Simulation summary

* Cs3FrH4O4 (space group P1, No. 1), P1 atomic arrangement with 45% mixed pairs: r2SCAN meta-GGA average volume per atom 19 Å3/atom
* ClHOSr (space group P3m1, No. 156): SevenNet-l3i5 (machine-learned potential) relative energy vs. the C2/m polymorph 19.10 meV/atom
* ordered In0.75Ga0.25Se (space group P3m1, No. 156): HSE06 hybrid DFT computed E_gap 1.0 eV
* AlNi7 (space group I4/mmm, No. 139): HSE12 (remark: doubtful: the cell isn't fully relaxed) computed E_gap 0.0 eV